Computed values

According to r2SCAN meta-GGA, Ta5AlC4 in R-3m has a crystal density of 12.97 g/cm³, a decomposition energy ΔEd (compound minus competing phases) of 60 meV per atom, an E_coh of 7.99 eV per atom and an electronic density of states at the Fermi level N(EF) of 0.48 per eV per atom. According to r2SCAN meta-GGA, LiTiIn₂ in P4/mmm has a crystal density of 6.36 g/cm³, a decomposition energy ΔEd (compound minus competing phases) of 28 meV per atom, an E_coh of 3.05 eV per atom and an electronic density of states at the Fermi level N(EF) of 0.44 per eV per atom. According to r2SCAN meta-GGA, CdAsP in I212121 has a crystal density of 5.06 g/cm³, a decomposition energy ΔEd (compound minus competing phases) of 30 meV per atom and an E_coh of 2.59 eV per atom. At the r2SCAN meta-GGA level, Cu₂CdTiTe₄ in P4̄2m shows a crystal density of 5.62 g/cm³, a decomposition energy ΔEd (compound minus competing phases) of 3 meV per atom and an E_coh of 3.33 eV per atom. According to r²SCAN+rVV10, RaGe₂Br₆ in R32 has a crystal density of 4.59 g/cm³, a decomposition energy ΔEd (compound minus competing phases) of 81 meV per atom and an E_coh of 3.21 eV per atom. At the r2SCAN meta-GGA level, PON in P1 shows a crystal density of 2.71 g/cm³ and an E_coh of 4.95 eV per atom. At the r2SCAN meta-GGA level, Zr2PdN in Cmcm shows a crystal density of 8.13 g/cm³, a decomposition energy ΔEd (compound minus competing phases) of 41 meV per atom, an E_coh of 6.35 eV per atom and an electronic density of states at the Fermi level N(EF) of 0.83 per eV per atom. At the r2SCAN meta-GGA level, NaAgSc₂S₄ in R3̄m shows a crystal density of 3.66 g/cm³ and a decomposition energy ΔEd (compound minus competing phases) of 16 meV per atom.